At the r2SCAN+rVV10 level, an N atom (in C6H18HfN3; bonded to 2 C and Hf, and to Hf of the surface) of the adsorbed product of the step N-H* + Hf(NMe2)4 → N-Hf(NMe2)3* + HNMe2 on aminated (001) surface of monoclinic HfO2 with 3.8 bridging NH2 and 3.8 bridging OH groups per nm² (coverage = 0.95/nm2) (remark: the surface is metastable, as it has a lower form; the product may have lower forms) shows a shortest bond length N-C of 1.47 Å, a longest bond length N-C of 1.48 Å, a bond length N-Hf of 2.27 Å, a bond length N-Hf (to the surface) of 2.50 Å and a height above the adsorbate-free surface's top heavy atom of 1.1 Å. According to r2SCAN+rVV10, an N atom (bonded to 2 C and Sn; accepting an H bond from O) of intact adsorbed Sn(NMe2)4 on amorphous InGaZnO4 with 6.9 OH groups/nm² (coverage = 0.86/nm2) (remark: one small patch, and a learned potential made the glass; the surface is metastable, as it has a lower form; at best metastable, as a reacted form is lower) has a shortest bond length N-C of 1.46 Å, a longest bond length N-C of 1.47 Å, a bond length N-Sn of 2.09 Å, a hydrogen-bond length from H to its acceptor (accepted from O) of 1.68 Å and a height above the adsorbate-free surface's top heavy atom of 0.6 Å. According to r2SCAN+rVV10, an N atom (in C2H6N; bonded to 2 C, and to 2 Ru of the surface) of the adsorbed product of the step SiMe3(NMe2) → SiMe3* + NMe2* on Ru(0001)-(2×2) with 0.25 ML of O in hcp sites (coverage = 0.99/nm2) (remark: the product may have lower forms) has a shortest bond length N-C of 1.46 Å, a longest bond length N-C of 1.47 Å, a shortest bond length N-Ru (to the surface) of 2.13 Å, a longest bond length N-Ru (to the surface) of 2.14 Å and a height above the adsorbate-free surface's top heavy atom of 0.6 Å. According to r2SCAN+rVV10, an N atom (in C9H22N3, which has no bond to the surface; bonded to 3 C) of reacted N,N'-diisopropyl-N'',N''-dimethylguanidine (turned into C9H22N3 (with H from the slab, with no bond to the surface)) on low-cristobalite SiO2 (101) facet terminated by single silanols at 4.9/nm² (coverage = 0.61/nm2) (remark: other products may be lower) has a shortest bond length N-C of 1.35 Å, a longest bond length N-C of 1.46 Å and a height above the adsorbate-free surface's top heavy atom of 1.9 Å.